Q: What does r²SCAN give for rhombohedral intermetallic LiMgNiBe3 [R3m]?
A: The formation enthalpy is -0.07 eV/atom.

Task: estimate the r²SCAN result for orthorhombic nickel indium antimonide (Ni2InSb) [Pmma].
Answer: formation enthalpy -0.20 eV/atom

Q: What does r²SCAN give for LiPdCuSi [F-43m]?
A: The formation enthalpy is -0.43 eV/atom.

Q: What does HSE give for tetragonal TlGaS2 (thallium gallium sulfide) [I4/mcm]?
A: The formation enthalpy is -0.69 eV/atom.

Task: estimate the r2SCAN+rVV10 result for orthorhombic potassium sodium chloride (K21Na19Cl40) [Imm2].
Answer: formation enthalpy -2.18 eV/atom

Task: estimate the r2SCAN+rVV10 result for tetragonal K2TeI4 [P4/mmm].
Answer: formation enthalpy -0.98 eV/atom

Task: estimate the r2SCAN+rVV10 result for monoclinic LiAcSb2Se [P2_1/m].
Answer: formation enthalpy -1.24 eV/atom

Q: What does r²SCAN give for Ca3Co(CN)3 [P63/m]?
A: The formation enthalpy is -0.73 eV/atom.

Q: What does r²SCAN give for PdGeS [Pbca]?
A: The formation enthalpy is -0.47 eV/atom.

Task: estimate the r2SCAN+rVV10 result for monoclinic silver telluride (AgTe2) [P2_1/c].
Answer: formation enthalpy -0.01 eV/atom

Q: What does r²SCAN give for hexagonal intermetallic LiMg2Zr [P-6m2]?
A: The formation enthalpy is 0.04 eV/atom.

Q: What does r²SCAN give for NaSrCu2P2 [P-3m1]?
A: The formation enthalpy is -0.67 eV/atom.